Computed values

TiAuAl (F-43m); PBEsol0 (remark: without LO-TO splitting); highest phonon wavenumber at q = 0 (without LO–TO splitting): 294 cm-1
SrMg2Zr2O7 (Imm2); PBEsol; ΔE_f: -3.1 eV atom⁻¹
W4Nb3 (R3m); MACE-MPA-0 (machine-learned potential); ΔE_f: -0.1 eV atom⁻¹
RbTlSn2Cl6 (R3); r2SCAN (remark: doubtful: it relaxed to a cell whose proportions differ from the given one's by over 8%); CBM effective mass: 1.04 m₀
TiMoGe4 (Cmmm); HSE06; electronic density of states near the Fermi level (within about 0.2 eV): 0.321 states/eV per atom
Sc2YAl2N5 (R3m), under biaxial strain of -1.5% in the (0001) plane; HSE06; calculated energy band gap: 1.1 eV
HfZrS4 (P-3m1), 2 + 2 superlattice; GW (G0W0 from HSE06); calculated energy band gap: 2.0 eV
Pt2Mo-type MoNi2, under biaxial strain of -4.5% in the (001) plane; r2SCAN-L; calculated energy band gap: 0.0 eV
Zr4Cu3PdAl4 (P2/m); SevenNet-l3i5 (machine-learned potential); cell volume per atom: 17 Å³ per atom
W3Si2Ge4 (C2); SG4; energy relative to the composition-weighted average of WSi2 and WGe2 in their P6222 forms: 24.85 meV per atom
Ca2GaSi3 (Pmm2); r2SCAN; cell volume per atom: 21 Å³ per atom
Fe2PtPd (P4/mmm), +0.8% biaxial strain in the (001) plane; PBEsol; cell volume per atom: 13 Å³ per atom